Ba2GaAsP (Pmmn) by r²SCAN+rVV10 => DOS at E<sub>F</sub> 0.36 per eV per atom
Nb<sub>3</sub>SeBr<sub>4</sub>Cl<sub>3</sub> (P3m1, #156) by r²SCAN+rVV10 => average volume of niobium atoms by Bader partitioning 13.7 Å3, average volume of selenium atoms by Bader partitioning 27.5 Å3, average volume of bromine atoms by Bader partitioning 30.8 Å3, average volume of chlorine atoms by Bader partitioning 26.3 Å3
TlAcUO6 (P-31c) by DFT-r2SCAN => electric field gradient V<sub>zz</sub> at O 4.22 ×10²¹ V/m², electric field gradient asymmetry η at the oxygen nucleus 0.57, absolute value of the nuclear quadrupole coupling constant of oxygen 2.61 MHz, position of the highest-frequency peak in the oxygen NQR spectrum 0.743 MHz
Cd<sub>2</sub>OS (P3m1, #156) by DFT-HSE06 => computed energy band gap 0.5 eV
Gd<sub>2</sub>Mg<sub>3</sub>Ni<sub>2</sub> (Cmmm, #65) by DFT-r2SCAN => Gd 5d partial density of states at the Fermi level per eV per Gd atom 0.82, Gd 4f partial density of states at the Fermi level per eV per Gd atom 0.032, Ni 3d partial density of states at the Fermi level per eV per Ni atom 0.41
Fe<sub>4</sub>PdPt<sub>3</sub> (Pmmm, #47) by DFT-r2SCAN => formation energy per atom -0.3 eV per atom
La<sub>5</sub>Al<sub>2</sub>Sn<sub>2</sub> (Cmce, #64) by DFT-r2SCAN => average net Bader charge per La atom 1.29 e, average net Bader charge per Al atom -1.45 e, average net Bader charge per Sn atom -1.77 e
La<sub>5</sub>Ni<sub>2</sub>Ge (I4/mcm, #140) by DFT-r2SCAN => volume per atom 27 Å³/atom
Cs<sub>3</sub>Nb<sub>2</sub>Br<sub>9</sub> (P6<sub>3</sub>/mmc, #194) by r²SCAN+rVV10 shifted to the HSE06 gap => long-wavelength index of refraction 2.24, high-frequency dielectric constant 5.02, real part of the complex refractive index at 589 nm 1.96, long-wavelength Δn 0.599, birefringence (λ = 589 nm) 0.101, absorption threshold for vertical transitions at α = 1 μm⁻¹ 1.21 eV
Hf2Ti4In3N3 (C2/c) by DFT-r2SCAN => formation energy per atom -1.2 eV per atom
EuMn2P2 (P-3m1) by DFT-r2SCAN => ρλ product along the least favorable axis 579 ×10⁻¹⁶ Ω m²
Ag<sub>3</sub>RuBr<sub>8</sub> (C222, #21) by r²SCAN+rVV10 => maximum integrated spin magnetization within an atomic sphere 1.11 μB
FeRh<sub>4</sub>Al<sub>5</sub> (P4/mmm, #123) by DFT-r2SCAN => DOS at E<sub>F</sub> 0.23 per eV per atom
La<sub>5</sub>CoGe<sub>2</sub> (Pnma, #62) by DFT-r2SCAN => volume per atom 28 Å³/atom
SrNdAl3O7 (Cmm2) by DFT-r2SCAN => shortest Al–O distance 1.73 angstrom, shortest Nd–O distance 2.35 angstrom, shortest Sr–O distance 2.54 angstrom
Au<sub>7</sub>Ge (Fm-3m, #225) by DFT-r2SCAN => bulk modulus 139 GPa